DFT results

WTa15Zn8N32 (Cm, no. 8) by r²SCAN → magnetic moment per atom 0.00 μB per atom
SnZn7Cd16Se16S8 (Pm, no. 6) by HSEsol → calculated Eg^SOC 1.17 eV, D_calc 5.35 g/cc, energy relative to competing phases 45 meV per atom
KCu2NbS4 (Ama2) by DD-r2SCANH with spin-orbit coupling → calculated band gap Eg 3.26 eV
m-HfO2, Bi_{Hf} center by r2SCAN, against HSE06's band edges → donor level below the CBM 3.80 eV, energy of the defect's acceptor level (E_VBM = 0) 1.89 eV, distance of the deepest charge transition level from the closer band edge 1.89 eV, defect-related photoluminescence (PL) peak energy 2.83 eV, classical carrier capture barrier ΔEb 2.08 eV